[r2SCAN+rVV10 with HSE06 band edges] Pb3O4(110) (Pbam)/SrGd2O4(100) (Pnma) interface (remark: 4f levels left out): valence-band offset (Pb3O4 minus SrGd2O4) = 0.0449 eV, conduction-band offset (Pb3O4 minus SrGd2O4) = -3.30 eV
[HSE06 + spin-orbit coupling] junction between Si1−xGex (x = 0.96875) and Si1−xGex (x = 0.75), (001) orientation, at the in-plane lattice constant of Si: conduction-band offset (Si0.25Ge0.75 minus Si0.03125Ge0.96875) = -0.100 eV, valence-band offset (Si0.03125Ge0.96875 minus Si0.25Ge0.75) = 0.226 eV, theoretical bandgap of Si0.03125Ge0.96875 = 0.483 eV, theoretical bandgap of Si0.25Ge0.75 = 0.608 eV
[r2SCAN+rVV10] MgCl2(0001) (P-3m1)/InAs(100) (F-43m) junction, fit 3: work per unit area to separate the interface into two free surfaces = 0.185 J m-2, shortest interatomic distance across the interface = 3.31 Å, interfacial dipole = -0.202 eV
[r2SCAN+rVV10] P4/mmm CoPt(100) on P42/nmc HfO2(100) (remark: this method failed a lab check: work of separation): work per unit area to separate the interface into two free surfaces = 2.19 J m-2
[r2SCAN+rVV10] R-3 BaSnF6(01-12) on R-3c AlF3(01-12): work per unit area to separate the interface into two free surfaces = 0.832 J m-2, shortest interatomic distance across the interface = 1.85 Å, interfacial dipole = -1.66 eV
[r2SCAN+rVV10] LaOBr(001) (P4/nmm)/LaSF(001) (P4/nmm) junction: work per unit area to separate the interface into two free surfaces = 0.666 J m-2, shortest interatomic distance across the interface = 3.13 Å, interfacial dipole = -0.0983 eV
[r2SCAN+rVV10] P63/mmc Tc(10-11) on Fm-3m CdF2(110): shortest interatomic distance across the interface = 2.12 Å, interfacial dipole = 0.841 eV
[dielectric-dependent PBE0] Y0.6Si0.4O1.7/GaN interface (remark: a learned potential made the glass): theoretical insulator band gap = 6.91 eV
[r2SCAN+rVV10] YSi(111) (Cmcm)/AlN(10-10) (P6_3mc) junction (remark: this method failed a lab check: work of separation): work per unit area to separate the interface into two free surfaces = 1.85 J m-2
[r2SCAN+rVV10] WN(10-10) (P-6m2)/CaTe(100) (Fm-3m) junction: shortest interatomic distance across the interface = 2.74 Å, interfacial dipole = 0.692 eV
[r2SCAN+rVV10] Ti8C5(01-15) (R-3m)/AlN(10-10) (P6_3mc) junction (remark: this method failed a lab check: work of separation): work per unit area to separate the interface into two free surfaces = 3.22 J m-2
[r2SCAN+rVV10] P21/c MoO2(010) on P42/mnm TiO2(100) (remark: this method failed a lab check: work of separation): work per unit area to separate the interface into two free surfaces = 2.05 J m-2
[r2SCAN+rVV10 with HSE06 band edges] HfO2(10-1) (P2_1/c)/Se(10-10) (P3_121) interface: valence-band offset (HfO2 minus Se) = -1.78 eV, conduction-band offset (HfO2 minus Se) = 2.31 eV
[a dielectric-dependent hybrid + spin-orbit coupling] junction between β-(AlxGa1−x)2O3 (x = 0.125) and β-Al0.75In0.5Ga0.75O3, (001) orientation, at the in-plane lattice constant of β-Al0.75In0.5Ga0.75O3: conduction-band offset (β-Al0.75In0.5Ga0.75O3 minus β-Al0.25Ga1.75O3) = -0.0204 eV, theoretical bandgap of β-Al0.25Ga1.75O3 = 4.95 eV, theoretical bandgap of β-Al0.75In0.5Ga0.75O3 = 4.94 eV
[r2SCAN] Na3LiZn2Si2S8 in P-4: bulk modulus = 41 GPa
[r2SCAN+rVV10] Fm-3m Co2FeSi(100) on I4/mmm SnF4(001): shortest interatomic distance across the interface = 1.94 Å, interfacial dipole = -2.73 eV